GLLB-SC run on In2PCl (No. 187) finished: calculated lowest direct bandgap = 1.831 eV
HSE06 hybrid DFT run on HfNF (No. 216), -3.6% uniaxial strain along [111], other dimensions held finished: calculated lowest direct bandgap = 5.702 eV
WC run on beta-germanium nitride, +3% biaxial strain in the (0001) plane finished: calculated lowest direct bandgap = 0.990 eV
HSE06@PBE run on Ge2SiN4 (Cc), +1.2% biaxial strain in the (001) plane finished: calculated lowest direct bandgap = 3.969 eV
WC run on HfSnO4 (No. 30) finished: calculated lowest direct bandgap = 2.888 eV
PBEsol0 run on SrCeO3 (P3m1), -3% biaxial strain in the (0001) plane finished: calculated lowest direct bandgap = 4.436 eV
HSE06 hybrid DFT run on SrGaSnH (No. 156) finished: calculated lowest direct bandgap = 1.042 eV
GW (G0W0@PBE) run on CaHfO2S (No. 123), at 3 GPa finished: calculated lowest direct bandgap = 4.251 eV